compound	case	method	remark	mean bond length of O bound to 3 cations (at the surface) [Å]	mean Bader charge of O bound to 3 cations (at the surface) [e]	mean bond length of O bound to 4 cations (at the surface) [Å]	mean Bader charge of O bound to 4 cations (at the surface) [e]	mean bond length of OH bound to 1 cation (at the surface) [Å]	mean Bader charge of OH bound to 1 cation (at the surface) [e]
a free-standing (101) film of 2 cation layers cut from tetragonal (P42/nmc) ZrO2	indexed on a 3.6 × 3.6 × 5.2 Å cell, with 4 H2O taken up on each face per 45 Å² cell	r2SCAN+rVV10	not checked against measurements	2.12	-1.30	2.26	-1.34	2.11	-0.70